{"formula": "BiSr4Te3", "sg": "Pm-3m, #221", "case": "I-for-Te substitution, sublattice concentration 1/12", "xc": "DFT-HSE06", "average DOS within approximately ±0.4 eV of the Fermi level [states/eV per atom]": 0.431}
{"formula": "In3Se4", "sg": "R-3m, #166", "case": "Na-for-In substitution (6-fold site), sublattice concentration 1/12", "xc": "DFT-r2SCAN", "average DOS within approximately ±0.4 eV of the Fermi level [states/eV per atom]": 0.100}
{"formula": "NiTa3", "sg": "Pm-3n, #223", "case": "Hf-for-Ta substitution, sublattice concentration 1/24", "xc": "WC", "average DOS within approximately ±0.4 eV of the Fermi level [states/eV per atom]": 0.961}
{"formula": "Zr3Se2", "sg": "Fmmm", "xc": "DFT-r2SCAN", "average DOS within approximately ±0.4 eV of the Fermi level [states/eV per atom]": 0.417}
{"formula": "VHfS2Se2", "case": "neutral vacant Hf site in a sheet, 36-atom simulation cell", "xc": "DFT-r2SCAN", "average DOS within approximately ±0.4 eV of the Fermi level [states/eV per atom]": 0.334, "spin polarization near the Fermi level [%]": 47.42, "net magnetic moment of the simulation cell (spin only) [Bohr magnetons]": 3.774, "largest atomic spin magnetic moment [Bohr magnetons]": 1.058}
{"formula": "HfVMn4", "sg": "F-43m", "xc": "DFT (LDA)", "average DOS within approximately ±0.4 eV of the Fermi level [states/eV per atom]": 1.512, "spin polarization near the Fermi level [%]": 2.09, "largest atomic spin magnetic moment [Bohr magnetons]": 0.170}
{"formula": "Ni12Yb2P7", "sg": "P-6, #174", "xc": "DFT-r2SCAN", "remark": "doubtful: the average over energy may be far from the value at the Fermi level itself, and can even change the other way", "average DOS within approximately ±0.4 eV of the Fermi level [states/eV per atom]": 1.145}
{"formula": "Zr6IrSn2", "sg": "P-62m", "case": "As substituting for Sn, 1 in 6", "xc": "r2SCAN+SOC", "average DOS within approximately ±0.4 eV of the Fermi level [states/eV per atom]": 0.891}
{"formula": "Mo3Ti", "sg": "Immm, #71", "xc": "DFT-PBEsol", "average DOS within approximately ±0.4 eV of the Fermi level [states/eV per atom]": 0.696, "Voigt–Reuss–Hill shear modulus [GPa]": 91.40, "Hill-averaged Young's modulus [GPa]": 242.6, "isotropic Poisson ratio (VRH)": 0.327, "longitudinal sound velocity vl (polycrystalline) [km s⁻¹]": 6.239, "transverse elastic wave velocity in the polycrystal [km s⁻¹]": 3.164}
{"formula": "Fe4Nb5Si4", "sg": "I4/m, #87", "xc": "r2SCAN+rVV10", "average DOS within approximately ±0.4 eV of the Fermi level [states/eV per atom]": 0.632}
{"formula": "Mo3ReS7Te", "sg": "Pm", "xc": "rVV10", "average DOS within approximately ±0.4 eV of the Fermi level [states/eV per atom]": 0.317, "spin polarization near the Fermi level [%]": 5.24, "largest atomic spin magnetic moment [Bohr magnetons]": 0.172}
{"formula": "Al4Pd4Ca3", "sg": "I-42m, #121", "case": "neutral vacant Ca site, 33-atom simulation cell", "xc": "r2SCAN+D3(BJ)", "average DOS within approximately ±0.4 eV of the Fermi level [states/eV per atom]": 0.454}
{"formula": "keithconnite (Pd20Te7)", "case": "S-for-Te substitution (12-fold site), sublattice concentration 1/14", "xc": "DFT-PBEsol", "average DOS within approximately ±0.4 eV of the Fermi level [states/eV per atom]": 0.454}
{"formula": "δ-tungsten mononitride", "case": "Rh-for-W substitution, sublattice concentration 1/18", "xc": "DFT-r2SCAN", "average DOS within approximately ±0.4 eV of the Fermi level [states/eV per atom]": 0.430}
{"formula": "Au15Pt", "sg": "P-6m2, #187", "case": "Zn-for-Au substitution (site 2 of 5), 6.67% Zn-doped", "xc": "r2SCAN-L", "average DOS within approximately ±0.4 eV of the Fermi level [states/eV per atom]": 0.300}
{"formula": "Au2YSi2", "sg": "I4/mmm, #139", "xc": "TM", "average DOS within approximately ±0.4 eV of the Fermi level [states/eV per atom]": 0.251}
{"formula": "RhSrAs", "sg": "P63/mmc, #194", "case": "Y-for-Sr substitution, sublattice concentration 1/8", "xc": "AM05", "average DOS within approximately ±0.4 eV of the Fermi level [states/eV per atom]": 0.757}
{"formula": "MoPt3", "sg": "I4/mmm", "xc": "rMS-RPBEl", "average DOS within approximately ±0.4 eV of the Fermi level [states/eV per atom]": 0.776}
{"formula": "TlRuOCl4", "case": "Te-for-Cl substitution in a sheet, sublattice concentration 1/16", "xc": "DFT-PBEsol", "average DOS within approximately ±0.4 eV of the Fermi level [states/eV per atom]": 0.369}
{"formula": "Y6Ge2BiTe3", "sg": "C2/m, #12", "case": "neutral antisite Bi on the Ge sublattice, 36-atom simulation cell", "xc": "DFT-HSE06", "average DOS within approximately ±0.4 eV of the Fermi level [states/eV per atom]": 0.233}
{"formula": "Li2MnZrSe4", "sg": "P2/m", "xc": "DFT-HSE06", "remark": "not the ground state", "average DOS within approximately ±0.4 eV of the Fermi level [states/eV per atom]": 0.019, "largest atomic spin magnetic moment [Bohr magnetons]": 4.591}
{"formula": "Ti4La3O12", "sg": "Amm2, #38", "xc": "OFR2", "average DOS within approximately ±0.4 eV of the Fermi level [states/eV per atom]": 0.251}
{"formula": "GaFeCr2N", "sg": "P4/mmm, #123", "xc": "DFT-HSE06", "average DOS within approximately ±0.4 eV of the Fermi level [states/eV per atom]": 0.323, "spin polarization near the Fermi level [%]": 22.93, "largest atomic spin magnetic moment [Bohr magnetons]": 2.958}
{"formula": "Al4GaBa2Si3", "sg": "P-4m2, #115", "case": "neutral vacant Al site (site 3 of 3), 40-atom simulation cell", "xc": "DFT-PBEsol", "average DOS within approximately ±0.4 eV of the Fermi level [states/eV per atom]": 0.308}